{"compound": "Hg4Zn3Se2Te5", "space_group": "R3m, No. 160", "system": "+2.4% biaxial strain parallel to (11-20), zero out-of-plane strain", "method": "PET-OMAD-S (machine-learned potential)", "remark": "without LO-TO splitting", "top zone-centre optical mode [cm^-1]": 199}
{"compound": "Mg5ZrPd3Zn3", "space_group": "Imm2, No. 44", "method": "r2SCAN", "remark": "without LO-TO splitting", "top zone-centre optical mode [cm^-1]": 283}
{"compound": "Mg2YZn4", "space_group": "I4/mmm, No. 139", "method": "PET-OMAD-S (machine-learned potential)", "remark": "without LO-TO splitting", "top zone-centre optical mode [cm^-1]": 394}
{"compound": "CaZnAsI", "space_group": "R-3m, No. 166", "method": "PBEsol+D3(BJ)", "remark": "without LO-TO splitting", "top zone-centre optical mode [cm^-1]": 273}
{"compound": "GaS (gallium(II) sulfide)", "space_group": "Pnnm, No. 58", "system": "uniaxial strain ∥ [100]: +2%", "method": "r2SCAN", "remark": "without LO-TO splitting", "top zone-centre optical mode [cm^-1]": 398, "experiment": "unstrained GaS (β, P63/mmc): highest zone-centre phonon = 360.7 cm⁻¹ (298 K, A1g mode, Raman)"}
{"compound": "ordered Si0.5Sn0.25Ge0.25", "space_group": "Cc, No. 9", "system": "uniaxial strain ∥ [001]: -2%", "method": "r2SCAN", "remark": "without LO-TO splitting", "top zone-centre optical mode [cm^-1]": 496}
{"compound": "Ba5V4O15", "space_group": "P-3m1", "system": "on the lattice of Ba5Nb4O15", "method": "PBEsol", "remark": "without LO-TO splitting", "top zone-centre optical mode [cm^-1]": 852}
{"compound": "MoPd3", "space_group": "P6_3/mmc, No. 194", "method": "PBEsol", "remark": "without LO-TO splitting", "top zone-centre optical mode [cm^-1]": 236}
{"compound": "RuCo2Ni2", "space_group": "R-3m", "system": "+0.8% biaxial strain in the (0001) plane", "method": "MACE-MPA-0 (machine-learned potential)", "remark": "without LO-TO splitting", "top zone-centre optical mode [cm^-1]": 246}
{"compound": "ordered Hf0.5Zr1.5Pt", "space_group": "P4mm, No. 99", "method": "PET-OMAD-S (machine-learned potential)", "remark": "without LO-TO splitting", "top zone-centre optical mode [cm^-1]": 219}
{"compound": "BeCd6SeTe6", "space_group": "R3m, No. 160", "method": "PBEsol", "remark": "without LO-TO splitting", "top zone-centre optical mode [cm^-1]": 478}
{"compound": "CsZnBiF6", "space_group": "P312", "method": "r2SCAN", "remark": "without LO-TO splitting", "top zone-centre optical mode [cm^-1]": 436}